We ran r2SCAN meta-GGA on Hf2CN (R-3m) and found that its surface energy of the most stable facet and termination is 1.77 J m⁻² and its work function Φ for the most stable facet and termination is 2.68 eV.